{"compound": "monoclinic PtLaGe₃(1 0 0) surface", "space_group": "P2/m, monoclinic", "system": "8.5 Å film", "method": "HISS", "remark": "doubtful: it includes the strain energy of another functional's geometry", "surface energy [J/m2]": 1.15}
{"compound": "tetragonal InPtRh₂(1 0 0) surface", "space_group": "I4/mmm, tetragonal", "system": "6.0 Å film", "method": "HISS", "remark": "doubtful: it includes the strain energy of another functional's geometry", "surface energy [J/m2]": 1.86}
{"compound": "tetragonal YSrSb(0 0 1) surface", "space_group": "I4/mmm, tetragonal", "system": "8.6 Å film", "method": "PET-OMAD-S (machine-learned potential)", "surface energy [J/m2]": 0.31}
{"compound": "tetragonal Al₂InIr₃(1 1 0) surface", "space_group": "P4/mmm, tetragonal", "system": "8.4 Å film", "method": "PET-MAD-S 1.6 (machine-learned potential)", "surface energy [J/m2]": 1.96}
{"compound": "tetragonal ZnAgGd₂(1 1 0) surface", "space_group": "P4/mmm, tetragonal", "system": "10.1 Å film", "method": "DFT (r2SCAN)", "surface energy [J/m2]": 1.03}
{"compound": "orthorhombic RhSc₃(0 1 0) surface", "space_group": "Pnma, orthorhombic", "system": "4.2 Å film", "method": "optPBE-vdW", "remark": "doubtful: it includes the strain energy of another functional's geometry", "surface energy [J/m2]": 1.31}
{"compound": "orthorhombic Sn₂In₃Mg(0 1 0) surface", "space_group": "Cmmm, orthorhombic", "system": "7.1 Å film", "method": "HISS", "remark": "doubtful: it includes the strain energy of another functional's geometry", "surface energy [J/m2]": 0.36}
{"compound": "tetragonal Ni₃Rh₄Ge(1 0 0) surface", "space_group": "I4/mmm, tetragonal", "system": "9.5 Å film", "method": "DFT (r2SCAN)", "remark": "doubtful", "surface energy [J/m2]": 2.06}
{"compound": "trigonal Zn₄Au₃Rh₂(101̄0) surface", "space_group": "P3̄m1, trigonal", "system": "7.4 Å film", "method": "vdW-DF3-opt1", "remark": "doubtful: it includes the strain energy of another functional's geometry", "surface energy [J/m2]": 1.66}
{"compound": "hexagonal Au₂Nb(101̄0) surface", "space_group": "P6/mmm, hexagonal", "system": "16.0 Å film", "method": "DFT (PBEsol)", "surface energy [J/m2]": 2.22}
{"compound": "rhombohedral AuPd₂RhMg₄(112̄0) surface", "space_group": "R3̄m, rhombohedral", "system": "8.9 Å film", "method": "DFT (PBEsol)", "surface energy [J/m2]": 1.26}
{"compound": "Y2Ir3Ga", "space_group": "P63/mmc", "system": "(10-10) surface, 14.2 Å film", "method": "r²SCAN+SOC", "remark": "doubtful: it includes the strain energy of another functional's geometry", "surface energy [J/m2]": 2.04}